Calculated properties

When O on P's site next to P on In's site in zinc-blende InP (space group F-43m) (charge +3, C3v symmetry) is calculated with RPBE at r2SCAN's lattice, the d(P–O) at the defect (64-atom host supercell, 1 k-point) is 1.534 Å.